| crystal | space group | functional | remark | formation enthalpy [eV/atom] |
|---|---|---|---|---|
| Ba₄HfSn₂RuO₁₂ | R-3m | BEEF-vdW | doubtful: it includes the strain energy of another functional's geometry | -2.44 |
| YCoGeSi | Cmcm | DFT-r2SCAN | - | -0.75 |
| MgYCu₄ | F-43m | DFT-HSE06 | - | -0.24 |
| HfMo₂Si₂C₅ | P3m1 | DFT-PBEsol | - | 0.11 |
| MnRh₄Au | P-1 | DFT-PBEsol | - | 0.03 |
| Ge₂HfZrO₆ | Pm | DFT (LDA) | doubtful: it includes the strain energy of another functional's geometry | -2.76 |
| Co2ZnGa | I4/mmm | DFT-PBEsol | - | -0.08 |
| KRb₂Ag₃O₆ | C2/m | DFT-PBEsol | - | -0.73 |
| MgZn₃Se₂Te₂ | Cmm2 | PET-MAD-S 1.6 (machine-learned potential) | - | -0.84 |
| B₆P₅As | Cm | DFT-HSE06 | doubtful: it includes the strain energy of another functional's geometry | -0.42 |
| MgFeCl₆ | R-3 | DFT-r2SCAN | - | -1.18 |
| CaCuOSe | P4/nmm | DFT-PBEsol | - | -1.15 |